Q: What does r²SCANh give for La12Ta3ReO28 (Pm) (remark: the magnetic order is undecided)?
A: The net magnetic moment μ is 0.0 μ_B/atom.

Q: What does r²SCAN give for LiBa24Sb6I29 (001) (Cm)?
A: The specific surface energy is 0.1 J/m^2.

Q: What does r²SCAN give for Ba2VN3 (Cmce)?
A: The volume is 18 Å³/atom.

Q: What does r²SCAN give for Ti3Cr2Si3 (C2/m)?
A: The net magnetic moment μ is 0.0 μ_B/atom.

Q: What does r²SCAN give for Pt4Si7 (R-3m)?
A: The net magnetic moment μ is 0.0 μ_B/atom.

Task: estimate the HSE result for NaIr3GaAl2 (P4/nmm).
Answer: calculated electronic band gap 0.0 eV

Q: What does HSE give for Mg2RhAuSb2 (I-42d)?
A: The calculated electronic band gap is 0.0 eV.

Task: estimate the r²SCAN+rVV10 result for TlDy2InSe4 (R-3m).
Answer: enthalpy of formation -1.6 eV/atom

Task: estimate the HSE result for Sr3WO6 (P2_1/c).
Answer: volume 15 Å³/atom

Q: What does r²SCAN give for ZnHfN2 (P3m1)?
A: The volume is 12 Å³/atom.

Q: What does r²SCAN+rVV10 give for Tl3Ga3SiSe8 (P-42c)?
A: The bulk modulus B is 29 GPa.

Q: What does DD-r²SCANH with spin-orbit coupling give for Rb2MgP2S6 (Pnnm)?
A: The DD-r2SCANH minimum direct gap minus fundamental gap is 0.06 eV.

Q: What does r²SCAN give for Hf2Pd4Pt9 (I4/m)?
A: The enthalpy of formation is -0.6 eV/atom.

Task: estimate the r²SCAN+rVV10 result for Sr6Zn3Ga2Sn2Se16 (I213).
Answer: volume 27 Å³/atom

Task: estimate the r²SCAN+U result for Ba16BeV7F48 (P-1).
Answer: volume 17 Å³/atom

Task: estimate the r²SCAN result for Ta4Ni3IrPt4 (Pm).
Answer: volume 15 Å³/atom